Calculated properties

- isolated neutral In–Re atom pair, lowest state found, E(AB) − E(A) − E(B): scalar-relativistic CCSD(T) (remark: not checked against measurements; lacks spin-orbit coupling, which matters here) potential energy of interaction with the atoms 1.1 Å apart 182.7 eV, potential energy of interaction with the atoms 1.2 Å apart 120.3 eV, potential energy of interaction with the atoms 1.3 Å apart 79.81 eV, potential energy of interaction with the atoms 1.4 Å apart 53.46 eV, potential energy of interaction with the atoms 1.5 Å apart 35.80 eV, potential energy of interaction with the atoms 1.6 Å apart 23.81 eV
- isolated neutral Be–C atom pair, lowest state found, E(AB) − E(A) − E(B): scalar-relativistic ωB97M-V (remark: not checked against measurements) potential energy of interaction with the atoms 0.25 Å apart 425.5 eV, potential energy of interaction with the atoms 0.3 Å apart 283.9 eV, potential energy of interaction with the atoms 0.35 Å apart 196.0 eV, potential energy of interaction with the atoms 0.4 Å apart 139.8 eV, potential energy of interaction with the atoms 0.45 Å apart 102.8 eV, potential energy of interaction with the atoms 0.5 Å apart 77.85 eV